Crystal & Symmetry & Case & Functional & Remark & Result \\
\hline
theta-Al2O3 & C2/m & vacancy of Al next to a vacancy of O, charge +1, spin 1, on the Al site with 4 O at a mean 1.77 Å and the O site with 3 Al at a mean 1.83 Å, about C1 symmetry, nucleus: Al with 4 O at 1.75 to 1.79 Å, 3.41 Å from the atom with the most spin & r2SCAN on HSE06 geometries & the isotropic part lacks core polarization & a_iso(²⁷Al) -8.08 MHz; axial hyperfine coupling constant b of ²⁷Al with A∥ = a + 2b -0.31 MHz \\
CdS & P63mc & inversion boundary (IDB* model) with (10-10) boundary plane, εxx = εyy = +2%, with x and y in the plane & DFT-r2SCAN & - & excess volume per unit fault area, ΔV/A 0.088 Å \\